V3Nb6O11 [#166] by r2SCAN+U => largest atomic moment 2.11 μB, magnetisation 0.00 T, lead of parallel spins over the best other order -197 meV per magnetic atom
La2Sr2Ge2O9 [#14] by HSE06 => calculated least direct gap 5.28 eV
2H-TaLiSe2 [#194] by HSE06 => calculated band gap 1.04 eV
GeS2F12 [#58] by r2SCAN+rVV10 => magnetic moment 0.00 μB per atom
CoGa2 [Fm-3m] by r2SCAN => shear modulus 44 GPa, Young's modulus 119 GPa
(001) Sn2GeTa4O13 surface [#1] by PBEsol => surface energy 0.81 J/m²
GaCd2SbS2 [#36] by HSE06 => calculated least direct gap 0.83 eV, calculated band gap with spin-orbit coupling 0.76 eV
NbLi2Na2O4 [#139] by r2SCAN => density 3.89 g/cm³, cohesive energy 4.65 eV/atom, states at Fermi level 0.149 per eV per atom
Fe3CoNi4 [P4/mmm] by r2SCAN => formation energy -0.10 eV per atom
Cs2MgSnTe4 [C2/c], (11-1) surface by r2SCAN+rVV10 => surface energy 0.26 J/m²
Mg7SiN6 [#72] by r2SCAN => volume 11.3 Å³ per atom
CaPt2SnO6 [P2/m], (11-1) surface by r2SCAN => surface energy 1.07 J/m²
Mo5As4Se [P-6m2] by r2SCAN => volume 16.3 Å³ per atom
BeGeB2N4 [I-42m] by r2SCAN => bulk modulus 288 GPa
(001) Te5Se surface [#13] by r2SCAN => ionization energy 5.08 eV
hafnium oxysulfide (HfOS) [#87] by r2SCAN+rVV10 => magnetic moment 0.00 μB per atom